Simulation summary

Crystal & Space group & Method & Result \\
\hline
scheelite VScO₄ & - & GGA-PBEsol & lowest Γ-point phonon frequency excluding acoustic modes (imaginary reported as negative) 173.7 cm⁻¹; directionally averaged lattice thermal conductivity κL at 300 K 4.654 W/(m·K); lattice thermal conductivity perpendicular to the c axis at 300 K 5.167 W/(m·K); phonon thermal conductivity along the c-axis at 300 K 3.629 W/(m·K); average lattice thermal conductivity of the isotopically pure crystal at 300 K 4.656 W/(m·K) \\
Y₄GaInP₆ & Cm & MS0 & computed energy band gap 0.20 eV \\